DFT results

[RPBE ΔSCF on r²SCAN+rVV10 geometries] pristine copper (111) substrate, surface Cu atom (bonded to 9 Cu, and to Zn of the adsorbate; level with the adsorbate-free surface's top heavy atom; one of 3 alike) beside reacted ZnMe2 (split into CH3Zn (on Cu) and CH3 (on Cu)), coverage = 1.14/nm2 (remark: its lab check passed, but had no case like this; other products may be lower): Cu 2p3/2 core-electron binding energy (CEBE) from EF on a scale anchored to one measured line = 932.75 eV, Cu 2p3/2 binding energy shift relative to the substrate peak = -0.06 eV